Simulation summary

the reaction cyclo[CCHCHCHCH]* → cyclo[CCCHCHCH]* + H* on Si-terminated CoSi2(111) was studied in harmonic transition-state theory on r2SCAN+rVV10//rev-vdW-DF2 (remark: the same calculation in rev-vdW-DF2 missed its lab check on barriers), where its log10(k1/s⁻¹), forward step, T = 200 °C equals 3.1, its log10(k1/s⁻¹), forward step, T = 300 °C equals 4.8, its log10(k1/s⁻¹), forward step, T = 400 °C equals 6.0 and its log10 of the reverse rate constant in s⁻¹ at 300 °C, per site at unit coverages equals 4.6. Within harmonic transition-state theory on RPBE//rev-vdW-DF2, the reaction Ir(cod)(Cp)* + O* → Ir(cod)* + cyclo[CH(O)CHCHCHCH]* on Ir(111) (cod: 1,5-cyclooctadiene) (remark: the path may rise further; only an estimate, as no saddle converged) is found to have a log10 of the forward rate constant in s⁻¹ at 200 °C, per site at unit coverages of -8.1, a log10 of the forward rate constant in s⁻¹ at 300 °C, per site at unit coverages of -4.4, a log10 of the forward rate constant in s⁻¹ at 400 °C, per site at unit coverages of -1.7 and a log10 of the reverse rate constant in s⁻¹ at 300 °C, per site at unit coverages of -19.1. the splitting of an adsorbed H2 molecule into 2 H adatoms on O-precovered Mo(110), O coverage 8.0 nm⁻² (slab cell with a surface area of 1.12 nm²) was studied in harmonic transition-state theory on r2SCAN+rVV10//rev-vdW-DF2 (remark: the same calculation in rev-vdW-DF2 missed its lab check on clean surfaces' barriers; getting through the layer probably has a higher barrier), where its log10(k1/s⁻¹), forward step, T = 200 °C equals 12.9, its log10(k1/s⁻¹), forward step, T = 300 °C equals 12.4, its log10(k1/s⁻¹), forward step, T = 400 °C equals 12.1, its log10 of the reverse rate constant in s⁻¹ at 300 °C, per site at unit coverages equals 6.3 and its log10 γ (reaction probability per gas-phase collision with the surface, no blocking by the layer, 300 °C) equals -0.2. Within harmonic transition-state theory on optB88-vdW//rev-vdW-DF2, CCH2CH2CH(O)CHC(a) → CCHCH2CH(O)CHC(a) + H(a) on the W(110) facet (remark: the same calculation in rev-vdW-DF2 missed its lab check on barriers) is found to have a log10(k1/s⁻¹), forward step, T = 200 °C of 9.7, a log10(k1/s⁻¹), forward step, T = 300 °C of 10.3, a log10(k1/s⁻¹), forward step, T = 400 °C of 10.8 and a log10 of the reverse rate constant in s⁻¹ at 300 °C, per site at unit coverages of 7.1. the reaction CHCHCCHO* → CHCHCCH* + O* on Cu(111) was studied in harmonic transition-state theory on r2SCAN+rVV10//rev-vdW-DF2 (remark: the same calculation in rev-vdW-DF2 missed its lab check on barriers), where its log10(k1/s⁻¹), forward step, T = 200 °C equals -7.7, its log10(k1/s⁻¹), forward step, T = 300 °C equals -4.0, its log10(k1/s⁻¹), forward step, T = 400 °C equals -1.5 and its log10 of the reverse rate constant in s⁻¹ at 300 °C, per site at unit coverages equals 1.5. the reaction TaI* → Ta* + I* on N-terminated ε-TaN(10-11) was studied in harmonic transition-state theory on r2SCAN+rVV10//rev-vdW-DF2 (remark: the same calculation in rev-vdW-DF2 missed its lab check on barriers), where its log10(k1/s⁻¹), forward step, T = 200 °C equals 7.9, its log10(k1/s⁻¹), forward step, T = 300 °C equals 8.7, its log10(k1/s⁻¹), forward step, T = 400 °C equals 9.2 and its log10 of the reverse rate constant in s⁻¹ at 300 °C, per site at unit coverages equals 11.4. Within harmonic transition-state theory on RPBE//rev-vdW-DF2, the elementary step Mo(NH2)(OH)* → Mo(NH)(OH)* + H* on β-Mo2N(001) (Mo/N termination) (remark: the program warned about an electronic state) is found to have a log10(k1/s⁻¹), forward step, T = 200 °C of 2.2, a log10(k1/s⁻¹), forward step, T = 300 °C of 4.2, a log10(k1/s⁻¹), forward step, T = 400 °C of 5.6 and a log10 of the reverse rate constant in s⁻¹ at 300 °C, per site at unit coverages of 1.4. the reaction SiCl2F* → SiCl2* + F* on Si-terminated C49-TiSi2(021) (axes a < c < b) was studied in harmonic transition-state theory on r2SCAN+rVV10//rev-vdW-DF2 (remark: the same calculation in rev-vdW-DF2 missed its lab check on barriers), where its log10(k1/s⁻¹), forward step, T = 200 °C equals 2.7, its log10(k1/s⁻¹), forward step, T = 300 °C equals 4.4, its log10(k1/s⁻¹), forward step, T = 400 °C equals 5.7 and its log10 of the reverse rate constant in s⁻¹ at 300 °C, per site at unit coverages equals 3.9. the reaction Ru(C2H5)Cp(CO)2* + H* → Ru(C2H5)(CO)2* + CpH* on Ru(0001) precovered with 7.5 H per nm² (slab cell with a surface area of 1.59 nm²) was studied in harmonic transition-state theory on r2SCAN+rVV10//rev-vdW-DF2 (remark: the same calculation in rev-vdW-DF2 missed its lab check on clean surfaces' barriers; a lower path, on which other bonds change too, may exist; DFT didn't follow the whole path; may be too fast, as any rise to the separated fragments isn't counted), where its log10 of the forward rate constant in s⁻¹ at 200 °C, per site at unit coverages equals -3.1, its log10 of the forward rate constant in s⁻¹ at 300 °C, per site at unit coverages equals -0.2 and its log10 of the forward rate constant in s⁻¹ at 400 °C, per site at unit coverages equals 1.9. Within harmonic transition-state theory on rev-vdW-DF2, the surface reaction B2* → 2 B* over the Al-terminated (110) plane of Al3Ta (remark: this method missed its lab check on barriers) is found to have a log10(k1/s⁻¹), forward step, T = 200 °C of -9.2, a log10(k1/s⁻¹), forward step, T = 300 °C of -5.3, a log10(k1/s⁻¹), forward step, T = 400 °C of -2.5 and a log10 of the reverse rate constant in s⁻¹ at 300 °C, per site at unit coverages of 9.0. Within harmonic transition-state theory on optB88-vdW//rev-vdW-DF2, the reaction Rh(MeCp)* → Rh(cyclo[C(CH2)CHCHCHCH])* + H* on Rh(211) (remark: the same calculation in rev-vdW-DF2 missed its lab check on barriers) is found to have a log10(k1/s⁻¹), forward step, T = 200 °C of 7.7, a log10(k1/s⁻¹), forward step, T = 300 °C of 8.6, a log10(k1/s⁻¹), forward step, T = 400 °C of 9.3 and a log10 of the reverse rate constant in s⁻¹ at 300 °C, per site at unit coverages of 5.5. CHCHCHCC(a) → CHCHCH(a) + C2(a), NiSi(111), Ni/Si termination was studied in harmonic transition-state theory on rev-vdW-DF2 (remark: this method missed its lab check on barriers), where its log10(k1/s⁻¹), forward step, T = 200 °C equals -3.0, its log10(k1/s⁻¹), forward step, T = 300 °C equals -0.2, its log10(k1/s⁻¹), forward step, T = 400 °C equals 1.7 and its log10 of the reverse rate constant in s⁻¹ at 300 °C, per site at unit coverages equals -0.3. Within harmonic transition-state theory on optB88-vdW//rev-vdW-DF2, ScBr3* + AlH2* -> AlH2Br* + ScBr2* on Al/Sc-terminated Al3Sc (111) (remark: the same calculation in rev-vdW-DF2 missed its lab check on barriers) is found to have a log10 of the forward rate constant in s⁻¹ at 200 °C, per site at unit coverages of -3.6, a log10 of the forward rate constant in s⁻¹ at 300 °C, per site at unit coverages of -0.8, a log10 of the forward rate constant in s⁻¹ at 400 °C, per site at unit coverages of 1.2 and a log10 of the reverse rate constant in s⁻¹ at 300 °C, per site at unit coverages of 8.8. AlClI2(a) → AlClI(a) + I(a) on the Al-terminated (001) face of θ-CuAl2 was studied in harmonic transition-state theory on rev-vdW-DF2 (remark: this method missed its lab check on barriers), where its log10(k1/s⁻¹), forward step, T = 200 °C equals 10.9, its log10(k1/s⁻¹), forward step, T = 300 °C equals 11.2, its log10(k1/s⁻¹), forward step, T = 400 °C equals 11.5, its log10 of the reverse rate constant in s⁻¹ at 300 °C, per site at unit coverages equals 11.2 and its log₁₀ of the surface reaction probability per collision from the gas phase at 300 °C equals 0.0. the reaction RhF6* + Si* → RhF5* + SiF* on Si-terminated MnP-type RhSi(011) (axes b < a < c) was studied in harmonic transition-state theory on rev-vdW-DF2 (remark: this method missed its lab check on barriers; the path may rise further; a lower minimum lies just before the saddle; only an estimate, as no saddle converged), where its log10 of the forward rate constant in s⁻¹ at 200 °C, per site at unit coverages equals 12.9, its log10 of the forward rate constant in s⁻¹ at 300 °C, per site at unit coverages equals 12.8 and its log10 of the forward rate constant in s⁻¹ at 400 °C, per site at unit coverages equals 12.8. the reaction Mo(N(CH3)2)2* → Mo(CH3NCH2)(N(CH3)2)* + H* on Si-terminated tetragonal MoSi2(112) was studied in harmonic transition-state theory on r2SCAN+rVV10//rev-vdW-DF2 (remark: the same calculation in rev-vdW-DF2 missed its lab check on barriers; the barrier may be too low, as DFT didn't follow the whole path), where its log10(k1/s⁻¹), forward step, T = 200 °C equals 6.4, its log10(k1/s⁻¹), forward step, T = 300 °C equals 7.5, its log10(k1/s⁻¹), forward step, T = 400 °C equals 8.2 and its log10 of the reverse rate constant in s⁻¹ at 300 °C, per site at unit coverages equals 7.6. CCO(a) → CO(a) + C(a) on the nickel (111) surface was studied in harmonic transition-state theory on r2SCAN+rVV10//rev-vdW-DF2 (remark: the same calculation in rev-vdW-DF2 missed its lab check on barriers), where its log10(k1/s⁻¹), forward step, T = 200 °C equals 2.0, its log10(k1/s⁻¹), forward step, T = 300 °C equals 3.9, its log10(k1/s⁻¹), forward step, T = 400 °C equals 5.1 and its log10 of the reverse rate constant in s⁻¹ at 300 °C, per site at unit coverages equals 3.0. the surface reaction PtCl2(CO)2(ads) + SiI3(ads) → PtCl(CO)2(ads) + SiClI3(ads) on Si-terminated PtSi(011) (lattice parameters b < a < c) was studied in harmonic transition-state theory on r2SCAN+rVV10//rev-vdW-DF2 (remark: the same calculation in rev-vdW-DF2 missed its lab check on barriers; a pose with a barely broken bond is lower; the path may rise further; only an estimate, as no saddle converged), where its log10 of the forward rate constant in s⁻¹ at 200 °C, per site at unit coverages equals 8.9, its log10 of the forward rate constant in s⁻¹ at 300 °C, per site at unit coverages equals 9.7 and its log10 of the forward rate constant in s⁻¹ at 400 °C, per site at unit coverages equals 10.2.